First-principles data

HSE06 on r2SCAN geometries predicts that slip by 1/2[1-10] on (111) in AlSb (F-43m) (shuffle plane, 2% in-plane biaxial compression) (remark: not checked against measurements) has an unstable stacking energy, atoms relaxed laterally as well as along the fault normal of 882 mJ/m².
PBEsol on r2SCAN geometries predicts that slip by 1/2[1-10] on (111) in Si (Fd-3m) (shuffle set, 2% biaxial tensile strain in the slip plane) (remark: not checked against measurements) has a γ_usf with in-plane atomic positions held fixed and relaxation along the plane normal of 1521 mJ/m².
HSE06 on r2SCAN geometries gives slip by 1/3[1-100] on (0001) in AlN (P63mc) (in the glide set, with 2×10²⁰ free electrons per cm³) (remark: not checked against measurements) a γ_usf with in-plane atomic positions held fixed and relaxation along the plane normal of 2462 mJ/m² and a γ-surface energy at the full slip vector, atoms relaxed only perpendicular to the slip plane of 186 mJ/m².
r2SCAN meta-GGA gives slip by 1/2[11-1] on (112) in CuZn (Pm-3m) (remark: not checked against measurements) a γ_usf with in-plane atomic positions held fixed and relaxation along the plane normal of 478 mJ/m², a fraction of the full slip at which the generalized stacking fault energy peaks, relaxed only along the normal of 0.5, a maximum restoring stress, relaxation along the plane normal only of 6.00 GPa and a γ-surface energy at the full slip vector, atoms relaxed only perpendicular to the slip plane of 134 mJ/m².
LDA on r2SCAN geometries predicts that slip by 1/2[1-10] on (111) in ZnS (F-43m) (shuffle set, 2% biaxial tensile strain in the slip plane) (remark: not checked against measurements) has an unstable stacking energy, atoms relaxed laterally as well as along the fault normal of 899 mJ/m².
LDA on r2SCAN geometries predicts that slip by 1/3[-12-10] on (10-10) in BN (P63mc) (narrowly spaced planes, interplanar spacing 0.73 Å) (remark: not checked against measurements) has an unstable stacking energy, atoms relaxed laterally as well as along the fault normal of 3600 mJ/m².
LDA on r2SCAN geometries predicts that slip by 1/2[1-10] on (110) in Pb (Fm-3m) (remark: not checked against measurements) has a γ_usf with in-plane atomic positions held fixed and relaxation along the plane normal of 176 mJ/m².
HSE06 on r2SCAN geometries gives slip by 1/3[2-1-10] on (0001) in SiC (P63mc) (4H polytype, shuffle set, 2% biaxial tensile strain) (remark: not checked against measurements) a γ_usf with in-plane atomic positions held fixed and relaxation along the plane normal of 4407 mJ/m².
PBEsol on r2SCAN geometries gives slip by 1/3[1-100] on (0001) in GaN (P63mc) (glide set, n-type, free carriers 2×10²⁰ /cm³) (remark: not checked against measurements) a γ_usf with in-plane atomic positions held fixed and relaxation along the plane normal of 1829 mJ/m² and a γ-surface energy at the full slip vector, atoms relaxed only perpendicular to the slip plane of 40.4 mJ/m².
LDA on r2SCAN geometries predicts that slip by 1/2[1-10] on (111) in PbS (Fm-3m) (remark: not checked against measurements; the crystal is soft or unstable, so it depends on the cell's height) has an unstable stacking energy, atoms relaxed laterally as well as along the fault normal of 393 mJ/m².
r2SCAN meta-GGA gives slip by 1/2[1-10] on (111) in ZnTe (F-43m) (shuffle set, free-electron concentration of 10×10²⁰ cm⁻³) (remark: not checked against measurements) a γ_usf with in-plane atomic positions held fixed and relaxation along the plane normal of 531 mJ/m², a fraction of the full slip at which the generalized stacking fault energy peaks, relaxed only along the normal of 0.5 and a maximum restoring stress, relaxation along the plane normal only of 3.95 GPa.
r2SCAN meta-GGA gives slip by 1/2[1-10] on (111) in NiSi2 (Fm-3m) (slip between atomic layers 1.55 Å apart, 3% compression along the plane normal, energies as enthalpies at fixed normal stress) (remark: not checked against measurements) a γ_usf with in-plane atomic positions held fixed and relaxation along the plane normal of 1464 mJ/m², a fraction of the full slip at which the generalized stacking fault energy peaks, relaxed only along the normal of 0.5 and a maximum restoring stress, relaxation along the plane normal only of 15.70 GPa.
PBEsol on r2SCAN geometries predicts that slip by 1/2[1-10] on (111) in ZrN (Fm-3m) (remark: not checked against measurements) has an unstable stacking energy, atoms relaxed laterally as well as along the fault normal of 1609 mJ/m².
PBEsol on r2SCAN geometries gives slip by 1/2[110] on (001) in InP (F-43m) (interlayer distance across the slip plane: 1.48 Å) (remark: not checked against measurements) a γ_usf with in-plane atomic positions held fixed and relaxation along the plane normal of 1705 mJ/m².
LDA on r2SCAN geometries gives slip by [100] on (001) in ZrSi2 (Cmcm) (slip cut through an interlayer gap of 1.83 Å, lattice constants b > a > c) (remark: not checked against measurements) an unstable stacking energy, atoms relaxed laterally as well as along the fault normal of 1427 mJ/m².
PBEsol on r2SCAN geometries gives slip by 1/2[1-10] on (111) in Ge (Fd-3m) (shuffle set, 2% biaxial tensile strain in the slip plane) (remark: not checked against measurements) an unstable stacking energy, atoms relaxed laterally as well as along the fault normal of 1174 mJ/m².